First-principles data

With DFT-HSE06, we obtain for a neutral P vacancy in sigma-Ni2P2O7 (P21/c) (44-atom cell, from the pure elements) (remark: not the ground state; doubtful: it includes the strain energy of another functional's geometry) a ΔE<sub>f</sub> of 15.93 eV.

Calculations on a neutral tellurium monovacancy (site 1 of 3) in ordered Sn<sub>0.5</sub>Ge<sub>0.5</sub>Se<sub>0.5</sub>Te<sub>0.5</sub> (P3m1) (48-atom cell, chemical potentials of the pure elements) with DFT-HSE06 (remark: doubtful: it includes the strain energy of another functional's geometry) yield a ΔE<sub>f</sub> of 2.26 eV.